First-principles data

Crystal, Space group, System, Method, Atomic volume [Å³/atom]
AlBAs2, R3m, +2% biaxial strain in the (0001) plane, DFT (LDA), 18.3